With scalar-relativistic ωB97M-V, we obtain for a neutral Ne atom interacting with a neutral Cl atom in vacuum (lowest electronic state found, relative to the separated-atom limit) (remark: not checked against measurements) an energy relative to the separated atoms at R = 0.125 Å of 8774.4 eV, an energy relative to the separated atoms at R = 0.15 Å of 6470.6 eV, an energy relative to the separated atoms at R = 0.2 Å of 3814.0 eV, an energy relative to the separated atoms at R = 0.25 Å of 2399.5 eV, an energy relative to the separated atoms at R = 0.3 Å of 1595.1 eV and an energy relative to the separated atoms at R = 0.35 Å of 1117.2 eV. With unimolecular rate theory on ωB97M(2)//PBE0-D3(BJ), we obtain for gaseous Ir(MeCp)(cod) (10 Pa in 100 Pa of N2, cod: 1,5-cyclooctadiene) (remark: the same calculation in ωB97M-V missed its lab check on main-group rates; faster routes may be missing) a log10(k_tot/s⁻¹) for one-step unimolecular decomposition at 100 °C of -35.3, a log10(k_tot/s⁻¹) for one-step unimolecular decomposition at 200 °C of -23.7, a log10(k_tot/s⁻¹) for one-step unimolecular decomposition at 300 °C of -16.8, a log10(k_tot/s⁻¹) for one-step unimolecular decomposition at 400 °C of -12.2 and a T_dec (total one-step unimolecular decomposition rate = 0.01 s⁻¹) of 765 °C. Calculations on B substituting for Si at the Lomer dislocation in Si in Fd-3m (Burgers vector 1/2⟨110⟩, line along ⟨110⟩, glide plane (001), core structure: 5/7 ring, one defect per 15.4 Å of line) with HSE06 on r²SCAN geometries (remark: not checked against measurements; the crystal between the cell's cores is strongly sheared) yield a lowest-formation-energy charge state in the dislocation core, EF at midgap of -1 e and a most stable charge state in the bulk with the Fermi level at mid-gap of -1 e. Calculations on the reaction MoF6 → MoF5* + F* at a full inhibitor layer of bis(dimethylamino)dimethylsilane (bound by SiMe2(NMe2)2 + H* → SiC4H12N* + C2H7N; 1.8 per nm²) on a-Al2O3 with a surface OH coverage of 7.2 per nm² (in-plane cell area 1.11 nm², pressure of the gas 10 Pa) with transition-state theory on rev-vdW-DF2//r²SCAN+rVV10 (remark: not checked against measurements; from a constrained structure, not a true saddle; one patch of a glass that a learned potential made; other bonds change too; the slab has a lower form; the top may be a constrained point on the way into the layer; with estimated vibrations) yield a log10 of the reactive sticking probability at 400 °C of -3.7. With ωB97X-D3(BJ), we obtain for gaseous Si(NMe2) (name: (dimethylamido)silicon) a vibrational zero-point energy of 2.264 eV. With r²SCAN+rVV10, we obtain for a shorted capacitor of tetragonal (P4mm) BaTiO3 (001) between SrO-ended SrMoO3(001) electrodes (17 cation planes thick, ending in TiO2, cubic perovskite SrMoO3 strained to fit the film, abrupt single-domain model) (remark: the same calculation in HSE06 missed its lab check; carriers spilled into the film in r2SCAN+rVV10, so barriers and fields reflect a pinned band edge, not the interface) an n-type Schottky barrier with polarisation pointing away from the interface of 0.16 eV, an electron barrier height for polarization directed toward the interface of -0.31 eV, a Φp (P pointing away from the interface) of 2.04 eV and a hole barrier Φh at the interface with positive bound polarization charge of 2.52 eV. Calculations on an extra Cu atom in amorphous Si4O5N2 (mean over cells' lowest sites) with r²SCAN+rVV10 on r²SCAN geometries (remark: not checked against measurements; a learned potential made the glass; a charge between them is left out, as it didn't stay on the guest) yield a (-/+) transition level above the valence band of 2.55 eV. Calculations on Al replacing N in the TiN(001) / a-HfO2 / TiN(001) stack with 5.2 O atoms per nm² in excess (0.7 Å from the terminating plane of the electrode at interface 1, local bonding 1 Hf + 5 Ti, density per area 8.6×10¹³ cm⁻²) with r²SCAN (remark: one site in one model; the defect moves or rebonds away from this site; includes another atom's leaving its site; includes a wider rearrangement of the stack; not checked against measurements) yield a formation energy at the electrode's Fermi level (against fcc Al and N2 molecules) of 0.43 eV. Calculations on a Ga atom (bonded to 5 O and 1 H; to 5 O without the defect; 1.95 Å from the defect) at an O vacancy holding one H (charge -1; as H on metal; the missing O was bonded to 2 Ga and 2 Zn; nearest metals Zn at 2.0 Å, Ga at 2.0 Å, Zn at 2.0 Å, Ga at 2.4 Å and Zn at 3.3 Å) in InGaZnO4 (amorphous) with r²SCAN (remark: such values missed their lab check; a learned potential made the glass; metals trap two of the electrons, and in HSE06 such forms are almost never as stable as charge +1) yield a ⁷¹Ga quadrupolar coupling constant C_Q of -18.5 MHz and a ηQ of 0.69. With harmonic transition-state theory on rev-vdW-DF2, we obtain for the conversion of adsorbed CHCHCHC and adsorbed oxygen into adsorbed CCHCHC and adsorbed OH on Ni(111) (remark: this method missed its lab check on barriers) a log10 k_fwd (s⁻¹ per site, unit coverages) at 200 °C of -0.4, a log10 k_fwd (s⁻¹ per site, unit coverages) at 300 °C of 2.1, a log10 k_fwd (s⁻¹ per site, unit coverages) at 400 °C of 3.9 and a log10 kb (s⁻¹ per site, unit coverages) at 300 °C of 3.2. With r²SCAN on r²SCAN+rVV10 geometries, we obtain for a vacuum-separated ZrO2 (110) slab containing 8 cation planes and constructed from the non-centrosymmetric orthorhombic structure (space group Pca2_1) (top and bottom surfaces each with 3 NH replacing oxygen per 37 Å² cell, polar direction c) (remark: not checked against measurements) a γ_surf (mean of both faces, relative to the crystal and free NH3 and H2O at 0 K) of 3.1 J/m², an energy with respect to the bulk monoclinic (P21/c) phase and isolated NH3 and H2O molecules at 0 K of 942.0 meV per cation, a total energy of the corresponding bulk phase relative to the bulk m-phase (P21/c) of 50.0 meV per cation and a reaction energy relative to the bare film per O replaced by NH, with NH3 consumed and H2O released (negative if favorable) of 1.100 eV. Calculations on the reaction Ta(N(CH3)2)5(NH)* → Ta(N(CH3)2)5* + NH* on N-terminated ε-TaN(10-11) with r²SCAN+rVV10//rev-vdW-DF2 (remark: this method puts whole depositions too far uphill) yield a reaction energy E_rxn, non-interacting separate adsorbates of -0.64 eV. With PBEsol ΔSCF on HSE06 geometries, we obtain for a Si atom (bonded to 4 C at 1.83 to 1.89 Å; 1.8 Å from the defect's centre; 1.4 Å into the 4H-SiC from the interface at the C face (000-1) of 4H-SiC) at a C dangling bond (backed by three Si) (charge 0; spin moment 1 μB; 1.0 Å into the 4H-SiC from the interface at the C face (000-1) of 4H-SiC) in a stack of SiO2 on the polar faces of 4H-SiC (model 3) (remark: atoms' shifts narrowly missed their lab check; one small model of the interface; the frozen core made Si's shifts 12% too large in test molecules) a Si 2p ΔBE, initial-state part (with defect minus without, same atom) of -0.07 eV and a final-state contribution to the Si 2p core-level shift relative to the same atom without the defect of -0.06 eV. With optB88-vdW//rev-vdW-DF2, we obtain for CH3* dissociation to CH2* + H* on the CoSi(100) surface exposing both Co and Si (remark: the same calculation in rev-vdW-DF2 missed its lab check) a reaction barrier measured from the adsorbed reactant of 0.53 eV. Calculations on polar orthorhombic ZrO2 with Ce substituting for 25% of the cations (zero stress, single Zr24Ce8O64 SQS, homogeneous polarization switching via the tetragonal phase) with r²SCAN+rVV10 (remark: this method missed its lab check; the polar phase is strongly distorted; the path passes a structure below both polar states; real films switch at far lower fields) yield a forward intrinsic coercive field (maximum-slope estimate from the switching path) of 4.4 MV/cm and an intrinsic coercive field from max. dE/dP along the path, backward switching of 5.4 MV/cm. With a collision-limit estimate on ωB97M-V//PBE0-D3(BJ), we obtain for the gas-phase reaction La(EtCp)3 → La(EtCp)2 + EtCp (remark: not checked against measurements) an upper bound on log10(k∞/s⁻¹) at 200 °C of -27.0, an upper bound on log10(k∞/s⁻¹) at 300 °C of -18.6 and an upper bound on log10(k∞/s⁻¹) at 400 °C of -12.6.